{"compound": "SrCuAs", "system": "(11-20) film, about 8 Å thick (on the ordered crystal's own axes)", "method": "HSE06", "calculated band gap [eV]": 0.91}